Simulation summary

Crystal; System; Theory; Remark; Result
densified amorphous SiO2; one H2O molecule, at one cell's bottleneck, in a ring of 10 Si and 10 O atoms, centred 2.01 Å from the nearest atom of the undisturbed glass, closest contact H to O 1.87 Å, at the transition state; r2SCAN+rVV10; "the glass is a bond-switching model; a lower path may be missing"; "net Bader charge on the molecule 0.00 e; maximum bond length in the molecule 0.977 Å; largest single-atom displacement of the glass network 1.14 Å; deformation energy of the glass 0.92 eV; residual network strain energy once the penetrant is removed 0.09 eV"
porous methylated silica glass (SiCOH) containing two CH3 groups per three Si (modeled by Si27C18O45H54); one CH4 molecule, at the transition state in the bottleneck of one cell, centered 2.71 Å from the nearest atom of the unperturbed glass, shortest contact H···H 2.41 Å; r2SCAN+rVV10; "the glass is a bond-switching model; the gas only turns or shifts at the saddle; one of the path's saddles is unconfirmed, so the barrier may be too low; a lower path may be missing"; "net Bader charge on the molecule 0.00 e; maximum bond length in the molecule 1.092 Å; largest single-atom displacement of the glass network 0.25 Å; deformation energy of the glass 0.00 eV"